* Be (P6_3/mmc, #194), +2.4% uniaxial strain along [0001], other dimensions held: optB88-vdW density of states within about 0.2 eV of the Fermi level 0.056 states/eV per atom, Drude plasma energy (mean over directions) 5.246 eV, Drude plasma energy (in the basal plane) 5.593 eV, Drude plasma energy (along c) 4.471 eV, resistivity times mean free path, ρλ (mean over directions) 22.25 10⁻¹⁶ Ω m², resistivity times mean free path, ρλ (in the basal plane) 20.14 10⁻¹⁶ Ω m²